{"formula": "KZn2BO3Cl2", "sg": "R32, No. 155", "case": "+1.5% biaxial strain in the (0001) plane, other dimensions held", "xc": "PBEsol", "E_strain [meV/atom]": 3.725, "mean biaxial stress (tension positive) [GPa]": 1.903}
{"formula": "wurtzite GaN", "sg": "P63mc", "case": "+2.4% uniaxial strain along [11-20], other dimensions held", "xc": "rMS-RPBEl", "E_strain [meV/atom]": 5.783, "σ (uniaxial, tension positive) [GPa]": 7.805}
{"formula": "ZnGeP2", "sg": "P-4m2, No. 115", "case": "+1% biaxial strain in the (001) plane", "xc": "PET-MAD-S 1.6 (machine-learned potential)", "E_strain [meV/atom]": 1.483, "mean biaxial stress (tension positive) [GPa]": 1.181}
{"formula": "InAl3PSb3", "sg": "R3m, No. 160", "case": "-3% uniaxial strain along [11-20]", "xc": "LDA", "E_strain [meV/atom]": 6.893, "σ (uniaxial, tension positive) [GPa]": -2.686}
{"formula": "Mg2CuAlSe4", "sg": "I-42m", "case": "+1.5% biaxial strain in the (100) plane", "xc": "SOGGA", "E_strain [meV/atom]": 1.702, "mean biaxial stress (tension positive) [GPa]": 0.783}
{"formula": "KNaBa2Br6", "sg": "R3, No. 146", "case": "+1.5% biaxial strain in the (0001) plane", "xc": "r2SCAN+SOC", "E_strain [meV/atom]": 1.192, "mean biaxial stress (tension positive) [GPa]": 0.325}
{"formula": "In5Al2P4As3", "sg": "R3m, No. 160", "case": "+0.8% biaxial strain in the (0001) plane", "xc": "PET-OMAD-S+D3(BJ) (machine-learned potential)", "E_strain [meV/atom]": 1.214, "mean biaxial stress (tension positive) [GPa]": 1.030}
{"formula": "lonsdaleite Si", "case": "+1% biaxial strain in the (11-20) plane", "xc": "SCC-DFTB (tight binding)", "E_strain [meV/atom]": 2.695, "mean biaxial stress (tension positive) [GPa]": 2.098}
{"formula": "half-Heusler TaFeSb", "sg": "F-43m", "case": "+2.4% biaxial strain in the (111) plane", "xc": "r2SCAN+rVV10", "E_strain [meV/atom]": 18.80, "mean biaxial stress (tension positive) [GPa]": 7.120}
{"formula": "RbAg3Te2", "sg": "P-3m1, No. 164", "case": "+1.6% biaxial strain in the (0001) plane, other dimensions held", "xc": "LDA", "remark": "doubtful: it relaxed to a cell whose proportions differ from the given one's by over 8%", "E_strain [meV/atom]": 3.188, "mean biaxial stress (tension positive) [GPa]": 0.959}
{"formula": "CuAu-ordered CuInS2", "case": "+3% biaxial strain in the (100) plane, other dimensions held", "xc": "PBEsol", "E_strain [meV/atom]": 19.03, "mean biaxial stress (tension positive) [GPa]": 4.584}
{"formula": "fct CoPt", "case": "+2.4% uniaxial strain along [110], other dimensions held", "xc": "MEAM (force field)", "E_strain [meV/atom]": 7.465, "σ (uniaxial, tension positive) [GPa]": 7.218}
{"formula": "Sn2PtSe6", "sg": "P-31m, No. 162", "case": "-0.75% biaxial strain in the (0001) plane", "xc": "r2SCAN+rVV10", "E_strain [meV/atom]": 1.266, "mean biaxial stress (tension positive) [GPa]": -1.080}
{"formula": "SnGe3Si6", "sg": "I-4m2, No. 119", "case": "-2% uniaxial strain along [110]", "xc": "GFN1-xTB (tight binding)", "E_strain [meV/atom]": 2.163, "σ (uniaxial, tension positive) [GPa]": -1.439}
{"formula": "10H-ZnS", "case": "-2.4% biaxial strain in the (0001) plane", "xc": "Stillinger-Weber (force field)", "E_strain [meV/atom]": 10.07, "mean biaxial stress (tension positive) [GPa]": -4.049}
{"formula": "Si5C3Ge2", "sg": "I-4m2, No. 119", "case": "+1.6% biaxial strain in the (001) plane", "xc": "HSE06", "remark": "doubtful", "E_strain [meV/atom]": 4.029}